surface reaction COOH_ads → CO$_2$_ads + H_ads on single-crystal Mo(321) | harmonic transition-state theory on rev-vdW-DF2 (remark: this method missed its lab check on barriers) | base-10 logarithm of the forward reaction rate constant in s⁻¹ at 200 °C 8.4 | base-10 logarithm of the forward reaction rate constant in s⁻¹ at 300 °C 9.1 | base-10 logarithm of the forward reaction rate constant in s⁻¹ at 400 °C 9.6 | base-10 logarithm of the per-site reverse rate constant in s⁻¹ at 300 °C and unit coverages -2.5
scission of surface-bound SiF$_2$(CH$_3$)$_2$ into surface-bound SiF$_2$CH$_3$ and CH$_3$ on Ru(0001) | harmonic transition-state theory on r2SCAN+rVV10//rev-vdW-DF2 (remark: the same calculation in rev-vdW-DF2 missed its lab check on barriers) | base-10 logarithm of the forward reaction rate constant in s⁻¹ at 200 °C 5.0 | base-10 logarithm of the forward reaction rate constant in s⁻¹ at 300 °C 6.0 | base-10 logarithm of the forward reaction rate constant in s⁻¹ at 400 °C 6.7 | base-10 logarithm of the per-site reverse rate constant in s⁻¹ at 300 °C and unit coverages -2.3 | log10 of the reaction probability per incident gas molecule at 300 °C -5.1